| Formula | Symmetry | Case | Theory | Remark | Substitutional energy [eV] |
|---|---|---|---|---|---|
| B20 AlPd | - | cobalt on the palladium site, 1 in 16 | PET-OMat-S (machine-learned potential) | - | 1.08 |
| In-Sn compound In6Sn | R-3 | lead on the tin site, 1 in 5 | HSE06 hybrid DFT | doubtful: it includes the strain energy of another functional's geometry | -0.03 |
| Hf-Nb-Mo compound Hf2NbMo3 | R-3m | tantalum on the hafnium site, 1 in 8 | SevenNet-l3i5 (machine-learned potential) | - | 0.49 |
| γ2-Mn5Al8 | R3m | Fe substituting for Mn (next to 6 Al and 6 Mn), 1 in 10 | DFT (PBEsol) | - | -0.13 |
| SnV4C2Se | P-6m2 | silicon on the carbon site, 1 in 8 | vdW-DF-C09 | doubtful: it includes the strain energy of another functional's geometry | 2.26 |
| YCuW2O8 (yttrium copper tungsten oxide) | P2/c | manganese on the copper site, 1 in 4 | r2SCAN meta-GGA | - | -1.53 |
| Ag2ZnSnS4 | I-42m | W substituting for Sn, 1 in 4 | r2SCAN meta-GGA | - | 1.09 |
| LiScI4 (lithium scandium iodide) | C2/m | tellurium on the iodine site (next to 1 Li and 2 Sc), 1 in 24 | r²SCAN+D3(BJ) | - | 1.95 |
| CsLi2H6N3 | Cmcm | Ge substituting for N (5-fold site), 1 in 12 | vdW-DF | doubtful: it includes the strain energy of another functional's geometry | 2.38 |
| Hf-Fe-Ir compound Hf2FeIr | Fm-3m | manganese on the iron site, 1 in 8 | r2SCAN meta-GGA | - | 0.24 |
| CsRbAuP | Amm2 | Te substituting for P (6-fold site), 1 in 8 | r²SCAN+D3(BJ) | doubtful | 0.06 |
| K2TlInO4 | P2/m | Ga substituting for Tl, 1 in 6 | HSE06 hybrid DFT | - | -2.70 |
| NiWO4 | P2/c | Ce substituting for W, 1 in 4 | r2SCAN meta-GGA | not the ground state; doubtful: it includes the strain energy of another functional's geometry | -0.01 |
| ZrTeS4 | Pmn2_1 | phosphorus on the sulfur site (site 1 of 4), 1 in 16 | HSE06+D3(BJ) | doubtful: it includes the strain energy of another functional's geometry | 2.73 |
| ordered Sc0.25In0.5Al0.25N | P2/m | zinc on the aluminum site, 1 in 4 | r2SCAN meta-GGA | - | 3.34 |
| SrBi2Al2O7 (strontium bismuth aluminum oxide) | R32 | germanium on the aluminum site, 1 in 8 | PBEsol+D3 | doubtful: it includes the strain energy of another functional's geometry | 4.44 |
| CdZn3Te4 | P1 | Hg substituting for Cd, 1 in 4 | PET-OMat-S+D3(BJ) (machine-learned potential) | - | 0.55 |
| La-Pd-Cu compound LaPd8Cu4 | C2/m | gold on the palladium site (12-fold site), 1 in 16 | HSE06 hybrid DFT | - | -0.08 |
| B20 RuSi | - | sulfur on the ruthenium site, 1 in 16 | DFT-LDA | doubtful: it includes the strain energy of another functional's geometry | 2.89 |
| Pd2MnTe4 (palladium manganese telluride) | I4_1/amd | antimony on the tellurium site, 1 in 16 | HSE06 hybrid DFT | doubtful: it includes the strain energy of another functional's geometry | 0.13 |
| α-Pd3Nb | - | germanium on the niobium site, 1 in 9 | r2SCAN meta-GGA | - | 0.62 |
| Ba-Ag-In compound Ba2AgIn7 | C222 | magnesium on the indium site (site 1 of 5), 1 in 21 | PET-OMat-S (machine-learned potential) | - | 0.05 |
| BaCa2Au2 | Cmc21 | Rb substituting for Ba, 1 in 6 | HSE06 hybrid DFT | - | 0.89 |
| Li-Mg-Ir compound Li2MgIr | P-43m | cadmium on the magnesium site (next to 4 Ir, 4 Li and 6 Mg), 1 in 8 | DFT (PBEsol) | - | 0.38 |